DFT results

Q: What does PET-MAD-S 1.6 (machine-learned potential) give for Ba2RhCu2 intermetallic [R-3m, No. 166]?
A: The bulk modulus is 30 GPa.

Q: What does r²SCAN give for Ag2Al2STe3 [C2, No. 5]?
A: The hole mass (harmonic mean over directions) is 0.356 m_e.

Q: What does PBEsol give for AgGaSiSe4 [I-4, No. 82]?
A: The elastic Debye temperature is 232.1 K.

Q: What does MACE-MPA-0 (machine-learned potential) give for TiAuAl intermetallic [P-6m2, No. 187]?
A: The shear modulus (Hill average) is 52.73 GPa, the Young's modulus (Hill average) is 138.6 GPa, the elastic constant C11 is 227.9 GPa, the elastic constant C12 is 125.5 GPa, the elastic constant C13 is 71.83 GPa and the elastic constant C33 is 163.3 GPa.

Task: estimate the rMGGAC result for Ca2GaNbO6 (calcium gallium niobium oxide) [I4/m, No. 87] (remark: doubtful).
Answer: hole mass (harmonic mean over directions) 2.031 m_e

Task: estimate the PET-OMat-S (machine-learned potential) result for K5PS [P4/mmm, No. 123].
Answer: lowest optical phonon at the zone centre (negative if imaginary) 43.74 cm⁻¹

Task: estimate the TM result for BaNi3Cu2 intermetallic [P6/mmm, No. 191].
Answer: volume 15 Å³/atom

Task: estimate the HSE06 result for Ca3S2Te [P-3m1, No. 164] ((0001) biaxial strain, ε = -0.75%).
Answer: calculated band gap 2.0 eV